- YFe2SiC (110) (Cmcm): r²SCAN+rVV10 E_surf 2.44 J/m2